| Crystal | Symmetry | System | Functional | Electronic density of states near the Fermi level (within about 0.4 eV) [states/eV per atom] |
|---|---|---|---|---|
| CuHf$_2$As$_4$ | P$\bar{4}$m2 | neutral Cu vacancy (VCu), calculated in a cell of 28 atoms | r²SCAN | 0.221 |